La2PdS5 in I4/mmm by r2SCAN+rVV10 → net spin moment 0.00 μB per atom